DFT results

* Ga1 Y2 [#62]: r2SCAN shortest Y–Ga bond length 2.93 angstrom
* Tl3NdEr2S6 [C2/m]: r2SCAN+rVV10 shifted to the HSE06 gap (remark: 4f levels left out) theoretical absorption onset relative to the band gap 1.02 eV, direct-transition absorption onset at α = 10 × 10⁴ cm⁻¹ 3.64 eV, direct optical absorption coefficient α at λ = 589 nm 0.00 per μm, η_max of an ideal 0.5 μm thick solar cell (direct transitions only) 2.3 %